DFT results

r2SCAN+rVV10 run on Pd₅Cu₄Rb₆S₁₂ (C2/m) finished: largest atomic moment = 0.36 μB, magnetisation = 0.00 T, lead of parallel spins over the best other order = -14 meV per magnetic atom
DFT (r2SCAN) run on Zn₂Mn₃Ge₅ (Cmcm) finished: net magnetic moment = 0.00 μB per atom
a learned potential, at 300 K with vibrations, on a structure that the potential relaxed and DFT didn't run on GaHf₂Sb₃ (P4̄m2) finished: volume at 300 K with vibrations by a learned potential = 22.00 Å³ per atom
r2SCAN+U+rVV10 run on TiO₄S (I4̄) finished: volume = 13.0 Å³ per atom
DFT (r2SCAN) run on Ni₂Fe₄Y₉ (P1̄) finished: volume = 23.7 Å³ per atom
DFT (r2SCAN) run on BaTi5Al3 (P21/m) finished: largest atomic moment = 0.81 μB, magnetisation = 0.00 T, size of the spin polarisation at Fermi level = 0.00 %, lead of parallel spins over the best other order = -10 meV per magnetic atom
r2SCAN+rVV10 run on Ta₃OsNi₄Te₄ (P2/m) finished: formation energy = -0.34 eV per atom
r2SCAN+rVV10 run on HgGeSe (P21/m) finished: volume = 24.3 Å³ per atom
a learned potential (on structures that it relaxed and DFT didn't) run on ordered Ba₀.₅Ca₀.₅B₂C₂ (P4/nbm), ion: Ba, by: vacancy, directions: 1 finished: migration barrier for Ba by vacancies along the easiest path, by a learned potential = 1.13 eV
DFT (r2SCAN) run on V₈CuO₂₀ (C2) finished: energy to sulfide it with H2S = -1.37 eV per H₂S
DFT-PBEsol run on AlZnRu₄CrMo(111) (P4/mmm) finished: work function = 4.55 eV
DFT (r2SCAN) run on CaAlGe3 (R3m) finished: formation energy = -0.28 eV per atom